{"compound": "monoclinic HfO₂(1̄11) hydroxylated to 2.3 bridged and 2.3 terminal OH groups/nm²", "system": "Cl atom (in Cl4Ta; bonded to Ta, and to Hf of the surface; Cl-Ta 2.44 Å, Cl-surface Hf 2.81 Å) of the adsorbed product of the step O-H* + TaCl5 → O-TaCl4* + HCl, coverage 0.76 per nm²", "method": "PBEsol ΔSCF on r²SCAN+rVV10 geometries", "remark": "not checked against measurements; the product may have lower forms", "Cl 2p3/2 core-level shift vs. the mean of the 5 Cl atoms bonded to Ta in gas-phase TaCl₅ [eV]": -2.24}
{"compound": "hydroxylated (001) face of monoclinic-phase ZrO₂ bearing 7.5 bridging OH groups per square nanometer", "system": "Cl atom (in Cl2HHfO; bonded to Hf; accepting an H bond from O; one of 2 alike) of the adsorbed product of the step O-HfCl3* + H2O → O-HfCl2(OH)* + HCl (earlier: HfCl4 binds at O-H and loses Cl as HCl), coverage 0.93 per nm²", "method": "HSE06 ΔSCF on r²SCAN+rVV10 geometries", "remark": "not checked against measurements; the product may have lower forms", "Cl 2p3/2 core-level shift (CLS) from the line of Cl bound to Hf in gas-phase HfCl₄ [eV]": -2.86}
{"compound": "uncovered (111) face of aluminum", "system": "Cl atom (in Cl5Si2; bonded to Si; one of 4 alike) of reacted Si2Cl6 (split into Cl5Si2 (on Al) and Cl (on Al)), coverage 0.91 per nm²", "method": "PBEsol ΔSCF on r²SCAN+rVV10 geometries", "remark": "not checked against measurements; other products may be lower; a charge-transfer final state, so the main line may lie higher", "Cl 2p3/2 binding energy shift relative to Cl bonded to Si in gas-phase Si₂Cl₆ (work function of the adsorbate-free surface added) [eV]": -2.45}
{"compound": "Ir(111)-(2×2) with 0.25 ML of O in fcc sites", "system": "Cl atom (bonded to Ge; 4.0 Å above the adsorbate-free surface's top heavy atom) of intact adsorbed GeCl4, coverage 0.98 per nm²", "method": "r²SCAN ΔSCF on r²SCAN+rVV10 geometries", "remark": "not checked against measurements; at best metastable, as a reacted form is lower", "Cl 2p3/2 binding energy shift relative to Cl bonded to Ge in gas-phase GeCl₄ (work function of the adsorbate-free surface added) [eV]": -2.77, "Cl 2p3/2 BE shift, initial-state part (adsorbate-free surface WF added, reference: Cl bonded to Ge in gas-phase GeCl₄) [eV]": -0.68, "Cl 2p3/2 BE shift due to final-state effects, referenced to Cl bound to Ge in GeCl₄ vapor (WF of the adsorbate-free surface added to the BE) [eV]": -2.09}
{"compound": "clean TiN(100) surface", "system": "Cl atom (in Cl4Ta; bonded to Ta, and to Ti of the surface; one of 4 alike) of the adsorbed product of the step TaCl5 → TaCl4* + Cl*, coverage 0.86 per nm²", "method": "RPBE ΔSCF on r²SCAN+rVV10 geometries", "remark": "not checked against measurements; the product may have lower forms", "ΔEB(Cl 2p3/2) + Φ(adsorbate-free surface), relative to the average over 5 Cl bonded to Ta in gaseous TaCl₅ [eV]": -3.77}
{"compound": "amorphous Si₃N₄ with surface densities of 4.3 F per nm² and 4.3 NH per nm²", "system": "Cl atom (bonded to Hf; one of 4 alike) of intact adsorbed HfCl4, coverage 0.86 per nm²", "method": "r²SCAN ΔSCF on r²SCAN+rVV10 geometries", "remark": "not checked against measurements; one small patch, and a learned potential made the glass; the surface is metastable, as it has a lower form", "Cl 2p3/2 core-level shift (CLS) from the line of Cl bound to Hf in gas-phase HfCl₄ [eV]": -2.21, "initial-state component of the Cl 2p3/2 binding energy shift with respect to Cl bound to Hf in gaseous HfCl₄ [eV]": -1.23, "electronic relaxation part of the chlorine 2p3/2 XPS shift, referenced to Cl attached to Hf in HfCl₄ vapour [eV]": -0.98}